- amorphous InGaZnO4, Ga atom (with a share of the trapped electrons; neighbours O at 1.89, 1.90 and 1.95 Å; nearest metal Zn at 2.42 Å; 1.75 Å from the defect) at an O vacancy (charge 0; the missing O was bonded to 1 In, 1 Ga and 1 Zn; nearest metals Zn at 1.7 Å, Ga at 1.7 Å, In at 2.5 Å, Ga at 2.6 Å and In at 2.9 Å): r2SCAN meta-GGA (remark: not checked against measurements; a learned potential made the glass; includes a lasting rearrangement of the glass; with the core hole its sign may differ) initial-state Ga 1s binding-energy shift (relative to its element's mean in the defect-free film) -0.26 eV, initial-state Ga 1s binding-energy shift (relative to the same atom without the defect) -0.09 eV
- monoclinic zirconia in P21/c, Ga incorporated on the Zr sublattice (Ga_Zr), defects of charge -1 at 1 × 10²⁰ cm⁻³, no scattering by free electrons or holes: HSE06 (partly with r2SCAN force constants) + T-matrix and Boltzmann transport (remark: the same calculation in r2SCAN missed its lab check on dopants that give free carriers; the host's anharmonic force constants fit less well than usual) mean phonon-defect scattering rate from the mass change alone (1.5 THz) 0.027 ns⁻¹, mean phonon-defect scattering rate from the mass change alone (2 THz) 0.087 ns⁻¹, mean phonon-defect scattering rate from the mass change alone (3 THz) 0.60 ns⁻¹, mean phonon-defect scattering rate from the mass change alone (4 THz) 2.3 ns⁻¹, mean phonon-defect scattering rate from the mass change alone (6 THz) 8.0 ns⁻¹, mean phonon-defect scattering rate from the mass change alone (8 THz) 7.9 ns⁻¹
- cubic Ir (iridium) in Fm-3m, [110] compression with full transverse and shear relaxation: r2SCAN meta-GGA distance between the Ir-Ir neighbours that the load stretches most (at 0% compressive strain) 2.718 Å, distance between the Ir-Ir neighbours that the load stretches most (at 0.8% compressive strain) 2.717 Å, distance between the Ir-Ir neighbours that the load stretches most (at 2% compressive strain) 2.715 Å, distance between the Ir-Ir neighbours that the load stretches most (at 4% compressive strain) 2.713 Å, distance between the Ir-Ir neighbours that the load stretches most (at 6% compressive strain) 2.713 Å, distance between the Ir-Ir neighbours that the load stretches most (at 8% compressive strain) 2.714 Å
- amorphous In-Zn oxide (In:Zn = 1:3), O atom (bonded to 1 In and 3 Zn; 2.88 Å from the defect) at interstitial H (charge -1; as H on metal; nearest metals Zn at 1.6 Å, Zn at 1.7 Å, Zn at 2.6 Å, Zn at 2.6 Å and Zn at 2.8 Å): r2SCAN meta-GGA (remark: not checked against measurements; a learned potential made the glass; usually not the lowest form at this charge; includes a lasting rearrangement of the glass; without the cell's charged background, about 0.2 eV higher per unit of positive charge; with the core hole its sign may differ) initial-state O 1s binding-energy shift (relative to its element's mean in the defect-free film) 0.46 eV, initial-state O 1s binding-energy shift (relative to the same atom without the defect) -0.15 eV
- bimolecular gas-phase exchange RhCl(CO)2 + SiH(CH3)3 → RhH(CO)2 + SiCl(CH3)3: PW6B95-D3(BJ)//ωB97X-D3(BJ) (remark: not checked against measurements) reaction enthalpy at 298 K -29.8 kJ/mol
- gas-phase reaction PF2 → PF + F: r2SCAN-D4//PBE0-D3(BJ) bond dissociation enthalpy at 298 K 496.5 kJ/mol
- cubic-derived (Fm-3m) HfO2 (111) film with 5 layers of metal ions and vacuum on both sides, at +3% biaxial strain, bare, held to its symmetry: r2SCAN+rVV10 (remark: not checked against measurements) energy of the equally strained crystal that it was cut from relative to the bulk monoclinic (P21/c) phase without strain 260.6 meV per cation
- tmeda adsorbed on Ni-terminated δ-Ni2Si(100) (axes b < a < c), tmeda: tetramethylethylenediamine: detailed balance with unit sticking on rev-vdW-DF2 (remark: this method missed its lab check on binding energies) log10 of the desorption rate constant in s⁻¹ (200 °C) -5.6, log10 of the desorption rate constant in s⁻¹ (300 °C) -1.3, log10 of the desorption rate constant in s⁻¹ (400 °C) 1.7
- the reaction TiCl4(g) + 4 SiH2I2(g) → TiSi2(s) + 2 SiI2(g) + 4 HCl(g) + 4 HI(g): r2SCAN+rVV10//rev-vdW-DF2 (remark: this method missed its lab check, putting depositions too far uphill) electronic reaction energy 8.99 eV, reaction free energy with each gas at 1 bar (200 °C) 5.64 eV, reaction free energy with each gas at 1 bar (300 °C) 5.01 eV, reaction free energy with each gas at 1 bar (400 °C) 4.37 eV
- gaseous SeCl2, name: selenium dichloride: ωB97X-D3(BJ) harmonic wavenumber (mode 1 of 3 in ascending order) 168 cm-1, harmonic wavenumber (mode 2 of 3 in ascending order) 433 cm-1, harmonic wavenumber (mode 3 of 3 in ascending order) 452 cm-1
- an extra Li atom in amorphous GeO2, Fermi level at mid-gap: r2SCAN meta-GGA (remark: not checked against measurements; a learned potential made the glass) most stable charge state 1 e
- amorphous 2:3:1 indium-gallium-zinc oxide, In atom (bonded to 6 O; 3.74 Å from the defect) at an O vacancy holding one H (charge -1; as H on metal; the missing O was bonded to 1 In and 2 Ga; nearest metals Ga at 1.6 Å, Ga at 2.2 Å, In at 2.5 Å, Ga at 2.7 Å and Ga at 3.5 Å): r2SCAN meta-GGA (remark: not checked against measurements; a learned potential made the glass; it may ionize in a larger cell; metals trap two of the electrons, and in HSE06 such forms are almost never as stable as charge +1; without the cell's charged background, about 0.2 eV higher per unit of positive charge; with the core hole its sign may differ) initial-state In 1s binding-energy shift (relative to its element's mean in the defect-free film) 0.00 eV, initial-state In 1s binding-energy shift (relative to the same atom without the defect) 0.04 eV
- glassy GaF3, reaction Ga* + 3 F* + 2 Sn(acac)2(g) → Ga vacancy + GaF(acac)2(g) + 2 SnF(acac)(g) at a top Ga atom (originally bonded to 5 F), surface unit cell of 1.39 nm²: ωB97M-V//r2SCAN+rVV10 (remark: r2SCAN+rVV10 missed its lab check on which materials etch; one site of one small amorphous model) overall reaction energy per atom removed 1.51 eV
- extra H atom at an interstitial site near the amorphous HfO2/amorphous In2O3 interface, within amorphous HfO2, 3.0 Å off interface 2, attached to 1 O in charge state q = +1, to 3 Hf in charge state q = -1: HSE06 hybrid DFT (remark: one site in one model) net spin moment (charge state +1) 0.00 μB, length of the H atom's shortest bond, to O (charge state +1) 0.986 Å, intrinsic atomic orbital (IAO) charge of the H atom (charge state +1) 0.35 e
- amorphous 4:2:3 indium-gallium-zinc oxide, In atom (bonded to 5 O; 3.82 Å from the defect) at an O vacancy holding one H (charge -1; as H on metal; the missing O was bonded to 2 In and 2 Zn; nearest metals Zn at 1.8 Å, Zn at 1.9 Å, In at 2.1 Å, In at 2.5 Å and Zn at 3.6 Å): r2SCAN meta-GGA (remark: not checked against measurements; a learned potential made the glass; it may ionize in a larger cell; metals trap two of the electrons, and in HSE06 such forms are almost never as stable as charge +1; without the cell's charged background, about 0.2 eV higher per unit of positive charge; with the core hole its sign may differ) initial-state In 1s binding-energy shift (relative to its element's mean in the defect-free film) 0.05 eV, initial-state In 1s binding-energy shift (relative to the same atom without the defect) 0.15 eV
- SiClOH(a) → OH(a) + SiCl(a) on the (110) face of CsCl-prototype RuSi terminated by both Ru and Si: r2SCAN+rVV10//rev-vdW-DF2 (remark: the same calculation in rev-vdW-DF2 missed its lab check) activation barrier from the adsorbed reactant 1.35 eV
- Zr dopant on the Hf site at the 180° (010) domain wall in orthorhombic Pca2_1 HfO2, with the tetragonal pattern kept and the polar layers in register, at -1% biaxial strain across the polar axis, charge 0, defect at (0, 0, 0) of the non-polar parent's cell, one defect per 53 Å² of wall: r2SCAN on r2SCAN+rVV10 geometries (remark: not checked against measurements) binding energy to the wall (positive if they attract) 0.032 eV, size of its energy difference between the two domains 0.000 eV
- L12 PdCu3, structure optimized with r2SCAN: PBEsol + Boltzmann transport with a constant mean free path (remark: the same calculation in r2SCAN missed its lab check) ordinary weak-field Hall coefficient at 295 K (negative if electron-like) -0.325 ×10⁻¹⁰ m³/C
- one Ni atom on freestanding graphene containing a 55-77 Stone-Wales defect: r2SCAN+rVV10 (remark: this method missed its lab check) binding energy (at its deepest site, against the free atom, positive if bound) 1.61 eV, energy relative to the free atom (at the transition state for passing through) 1.28 eV, energy relative to bulk Ni (at its deepest site) 3.24 eV, energy relative to bulk Ni (at the transition state for passing through) 6.13 eV, energy relative to an adatom on the pristine sheet (at its deepest site) -0.41 eV, energy relative to an adatom on the pristine sheet (at the transition state for passing through) 2.47 eV
- hexagonal lanthanum oxide, vacancy–H complex (V_O–H_i), charge -2, spin 3/2, on the O site with 4 La at a mean 2.39 Å, about C3v symmetry, nucleus: La with 1 H at 2.33 Å and 6 O at 2.37 to 2.90 Å, 3.78 Å from the atom with the most spin, mean of 3 alike: DD-PBE0 on HSE06 geometries (remark: the ground state is unsure) net spin on the atom (in its Voronoi cell) 0.315 electrons
- the gas-phase oxidative addition Rh(acac) + SiH2Cl2 → Rh(SiH2Cl)(acac)Cl, acac: acetylacetonate: ωB97M-V//ωB97X-D3(BJ) (remark: this method missed its lab check on transition metals' reaction enthalpies; a ground state's spin is unsure) reaction enthalpy at 298 K -139.6 kJ/mol, Gibbs energy of reaction at 100 °C and 1 bar -68.6 kJ/mol, Gibbs energy of reaction at 200 °C and 1 bar -49.0 kJ/mol, Gibbs energy of reaction at 300 °C and 1 bar -29.5 kJ/mol, Gibbs energy of reaction at 400 °C and 1 bar -10.1 kJ/mol
- the aqueous cleavage of the Si-N bond of Si(NH2)2F-NHSiH3 (a cluster model of silicon nitride) by H3PO4, 2 further explicit waters, etchant at 1 mol/L, associative path: ωB97M-V/SMD//B3LYP-D4 (remark: this method missed its lab check; probably overstates the barrier, as another protonated group would leave first; ωB97M-V's Si-N barriers are far below those from measured etch rates) Gibbs energy barrier at 25 °C (largest rise from the reactants or any minimum reached first) 18.9 kJ/mol, log10 of the Eyring rate per bond in s⁻¹ (25 °C, 1 mol/L of etchant) 9.5
- Al2O3 layer on the (0001) surface of Al0.25Ga0.75N, O atom (bonded to 3 Al at 1.78 to 1.86 Å; 5.3 Å from the defect's centre; 3.4 Å into the amorphous Al2O3 from the interface at the Ga face (0001) of Al0.25Ga0.75N) at an O vacancy (charge 0; 4.8 Å into the amorphous Al2O3 from the interface at the Ga face (0001) of Al0.25Ga0.75N) in a stack: PBEsol ΔSCF on HSE06 geometries (remark: atoms' shifts narrowly missed their lab check; one small model of the interface; the glass has partly ordered; atoms move off their sites) core-level O 1s binding-energy shift (relative to the same atom without the defect) 0.16 eV, initial-state part of the O 1s shift (relative to the same atom without the defect) 0.06 eV, final-state (screening) part of the O 1s shift (relative to the same atom without the defect) 0.10 eV
- gas-phase reaction Si(CH3)2(N(CH3)2)2 + SiH3OH → Si(CH3)2(OSiH3)(N(CH3)2) + HN(CH3)2, second reactant: a molecular model of a lone silanol, in its smallest model; surface modeled: silica: ωB97X-D3(BJ) Si-N distance (reacting bond in the first reactant) 1.73 Å, Si-N Mayer bond order (reacting bond in the first reactant) 1.09, Hirshfeld charge on the Si in the first reactant 0.43 e, H-O distance (reacting bond in the second reactant) 0.96 Å, H-O Mayer bond order (reacting bond in the second reactant) 0.94
- gas-phase reaction MoOCl3 + NH3 → MoOCl2(NH2) + HCl: ωB97M-V//PBE0-D3(BJ) (remark: not checked against measurements; the barrier from the reactants' complex may be much higher) activation enthalpy at 298 K (one step, from separated reactants) 34.2 kJ/mol, Gibbs energy of activation at 298 K and 1 bar (one step, from separated reactants) 80 kJ/mol, Gibbs energy of activation at 500 K and 1 bar (one step, from separated reactants) 111 kJ/mol, Gibbs energy of activation at 700 K and 1 bar (one step, from separated reactants) 140 kJ/mol
- wurtzite AlN with 4.17% B on the cation sublattice, film orientation (0001), -2% biaxial strain, single quasi-random Al46B2N48 supercell, mono-domain: r2SCAN+rVV10 (remark: not checked against measurements) elastic constant C11 457 GPa, elastic constant C12 174 GPa, elastic constant C13 113 GPa, elastic constant C33 450 GPa, elastic constant C44 117 GPa
- Mn substitution for Al at the coincidence-lattice interface between NiAl(110) and O-terminated α-quartz SiO2(0001), solute coverage 1 atom per 1.74 nm², 15:8 coincidence cell, 30° rotation, SiO2 strained 2.9% and 0.8%: RPBE (remark: the same calculation in r2SCAN missed its lab check; an idealized interface, with no sites tried inside the SiO2; the partner has distorted; the conductor would break within itself first; the fracture surfaces are metastable; the bare oxygen-rich face may have a lower form) Rice-Wang change in the work of separation per solute atom (negative if embrittling) (solute on the NiAl fracture surface) -0.07 eV
- gaseous SiMeCl2, name: dichloro(methyl)silicon: r2SCAN-D4//ωB97X-D3(BJ) (remark: not checked against measurements) vertical ionization energy 8.50 eV, adiabatic ionization energy 7.36 eV, vertical electron affinity 1.08 eV, anion vertical detachment energy 2.70 eV
- CaTiO3 (perovskite, 8 f.u. cell, 2 La in place of Ca, 2 Ga in place of Ti), 1 SQS cell, unstressed, sp. gr. Pm, apc ≤ bpc ≤ cpc: DFT-LDA (remark: not checked against measurements; the perovskite cell's tilts and polarity may come from its cation order; the cell is polar, so this may be a frozen ferroelectric's response; includes local shifts around the defects) ionic polarization from formal charges 1.1 μC/cm²
- the gas-phase dissociation SiBrI2⁺ → SiBrI⁺ + I: ωB97M-V//ωB97X-D3(BJ) (remark: not checked against measurements) dissociation energy at 0 K 3.00 eV
- transition state for N diffusion into Rh(111), N coverage 1.8 atoms/nm², between the most stable subsurface sites at depths of up to 2.15 Å and 2.15–4.3 Å: rev-vdW-DF2 largest displacement of a host atom 0.23 Å, strain energy of the host lattice 1.32 eV
- the second intermediate in the aqueous cleavage of the In-O bond of In(OH)2(H2O)-OIn(OH)2(H2O) (a cluster model of In2O3) by H2O2 (keeping its O-O bond), 3 further explicit waters, etchant at 1 mol/L, a path on which the metal first binds the new group; at this point: with the bond whole and a new group other than water on the metal: B3LYP-D4/C-PCM In-O distance (bond to the leaving group) 2.192 Å